First-principles data

According to DFT (LDA), BaCa₂CdSnZn₂ [R3m] has an average DOS within approximately ±0.2 eV of the Fermi level of 0.667 states/eV per atom. According to DFT-PBEsol, P₂Pb₃Se₆ [P3̄] ([11̄00] axis strained uniaxially by +1%) has a calculated smallest valence-to-conduction band gap at the same k-point of 1.146 eV. According to GFN1-xTB (tight binding), ordered Si₀.₅Ge₀.₃₇₅Sn₀.₁₂₅ [Pmm2] (under biaxial strain of +1.5% in the (010) plane) has a V/N of 24.4 Å3/atom. According to DFT-r2SCAN, Al₂Au₅ [C2/c] (using the Cd₅Al₂ cell parameters) has a R(589 nm) of 74.70 %, an index of refraction at 589 nm of 1.456, a k (589 nm) of 4.122, an index of refraction at 193 nm of 1.205 and a k (193 nm) of 1.506. According to DFT-HSE06, AmClO [P4/nmm] ([110] axis strained uniaxially by +2.25%) (remark: doubtful) has a calculated VBM–CBM gap of 2.26 eV. At the DFT-r2SCAN level, In3Al2P5 [R3m] shows a ΔEf of -0.49 eV/atom. At the DFT-HSE06 level, Ca6SSe3Te2 [C2/m] shows a mean Ca-site bond distance (CN = 6) of 3.032 Å. At the r²SCAN+rVV10+SOC level, CGe₃Pb₄ [P3m1] shows an average DOS within approximately ±0.2 eV of the Fermi level of 0.268 states/eV per atom.